DFT results

## P63/mmc PtSn(10-11) on F-43m AlSb(110)
r²SCAN+rVV10 results
remark: this method failed a lab check: work of separation
separation work: 1.68 J m-2

## film of lead (111) on ditungsten carbide (111)
r²SCAN+rVV10 results
ideal work of separation (W_sep): 1.95 J m-2
work of adhesion (capped at twice the metal surface energy): 0.93 J m-2
contact angle θ: 0 °
interfacial spacing d: 1.86 Å